otherwise bare Ge(001)-(2×1), reaction GaCl2* → GaCl* + Cl* (decomposition of an adsorbed fragment; the group's Cl moves to a surface Ge atom that is two bonds from its site, and its Ga atom bonds to a surface Ge atom that is two bonds from its site) at the two atoms of one dimer (Ge-GaCl2 and Ge-Cl), 2.56 nm² cell
functional: HSE06-D3(BJ)//r2SCAN+rVV10
remark: not checked against measurements
best-site reaction energy to the product, among the sites sampled: -0.24 eV

BPSG (Si28B6P4O75 model, Si:B:P = 14:3:2), reaction B-O + HBr → B-Br + H-O of one molecule with one B-O bond, at one 1.35 Å bond picked as typical, with the attacked B bonded to 3 O, and the leaving O to 1 B and 1 Si at an angle of 142° to the bond
functional: r2SCAN on r2SCAN+rVV10 geometries
remark: the same calculation in r2SCAN+rVV10 missed its lab check on reaction energies; the glass is a bond-switching model
product-state energy with the free molecule plus empty glass as the zero of energy (negative = more stable): 1.13 eV

bond-breaking step Si2H6* → SiH3SiH2* + H* on oxygen-precovered ruthenium (10-15), 8.9 O nm⁻², 1.35 nm² cell
functional: RPBE//rev-vdW-DF2
remark: not checked against measurements; it may split as it lands; the layer rearranges into a higher form than its reference, and a lower one may exist; an adsorbate has partly split; an adsorbed state may be short-lived; the search may have missed a lower arrangement of the layer
reaction energy E_rxn, non-interacting separate adsorbates: -0.75 eV

dissociation of adsorbed CH3OH into adsorbed CH3 and OH on Rh(111) with 1.9 cyclopentadienyl (Cp) per nm² already adsorbed, 1.57 nm² cell
functional: rev-vdW-DF2
remark: not checked against measurements
reaction energy E_rxn, non-interacting separate adsorbates: -0.19 eV

CH3CHCH2* → CH3CHCH* + H* step on a η2-CuAl(001) slab with Al/Cu termination, Miller indices referred to axes b < c < a
functional: optB88-vdW//rev-vdW-DF2
remark: not checked against measurements
reaction energy E_rxn, non-interacting separate adsorbates: 0.69 eV

ring cleavage of surface-bound cyclo[CCCHCHCHCH] to give the open-chain species CCHCHCHCHC* on Ir(100)
functional: r2SCAN+rVV10//rev-vdW-DF2
remark: not checked against measurements
reaction energy E_rxn, non-interacting separate adsorbates: 0.23 eV

I transfer to the surface (SiH2I2* → SiH2I* + I*) on the Si-terminated TaSi2(10-12) slab with a preadsorbed Cl layer of 9.2 atoms nm⁻², 1.53 nm² cell
functional: optB88-vdW//rev-vdW-DF2
remark: not checked against measurements; the surface itself rearranges; the layer rearranges into a lower form than its reference; it may split as it lands; the layer rearranges into a higher form than its reference, and a lower one may exist; the layer has a lower arrangement that the search missed; may include a further rebuilding of the surface; the layer is metastable
reaction energy E_rxn, non-interacting separate adsorbates: 1.01 eV

*AlCl3 → *AlCl2 + *Cl over Mo(110)
functional: optB88-vdW//rev-vdW-DF2
remark: this method puts whole depositions too far uphill
reaction energy E_rxn, non-interacting separate adsorbates: -0.44 eV

Si-rich a-SiN:H with 13 at.% H (Si52N56H16 model), reaction Si-Si + H2 → Si-H + H-Si of one molecule with one Si-Si bond, at one 2.37 Å bond picked as typical, with the attacked Si bonded to 2 N and 2 Si, and the leaving Si to 1 H, 2 N and 1 Si at angles of 100°, 114° and 119° to the bond
functional: r2SCAN on r2SCAN+rVV10 geometries
remark: the same calculation in r2SCAN+rVV10 missed its lab check on reaction energies; the glass is a bond-switching model
product-state energy with the free molecule plus empty glass as the zero of energy (negative = more stable): 0.86 eV

amorphous SiO2 of low density, reaction Si-O + HCl → Si-Cl + H-O of one molecule with one Si-O bond, lowest found in a search over such bonds
functional: r2SCAN on r2SCAN+rVV10 geometries
remark: the same calculation in r2SCAN+rVV10 missed its lab check on reaction energies; the glass is a bond-switching model
product-state energy with the free molecule plus empty glass as the zero of energy (negative = more stable): -0.05 eV

decomposition of chemisorbed or physisorbed SiHCH3 to surface-bound SiCH3 and H on Si/Ti-terminated Ti5Si3(0001)
functional: RPBE//rev-vdW-DF2
remark: not checked against measurements; the program warned about an electronic state
reaction energy E_rxn, non-interacting separate adsorbates: -0.77 eV

amorphous Al2SiO5, reaction Si-O + H2 → Si-H + H-O of one molecule with one Si-O bond, at one 1.62 Å bond picked as typical, with the attacked Si bonded to 5 O, and the leaving O to 1 Si and 2 Al at angles of 93° and 132° to the bond
functional: rev-vdW-DF2 on r2SCAN+rVV10 geometries
remark: the same calculation in r2SCAN+rVV10 missed its lab check on reaction energies; a learned potential made the glass; other bonds change too; the search is unsure in glasses with a metal; the attacked bond doesn't fully break
product-state energy with the free molecule plus empty glass as the zero of energy (negative = more stable): 1.51 eV